formula	space group	theory	remark	heat of formation [eV per atom]
In3Al2NAs4	R3m	DFT (LDA)	doubtful: it includes the strain energy of another functional's geometry	-0.25
YTiNi4Ga2	P-6m2	AM05	-	-0.54
CdRh2In	Fm-3m	DFT-PBEsol	-	-0.31
Hf4PdCu	P4/mmm	DFT-PBEsol	-	-0.33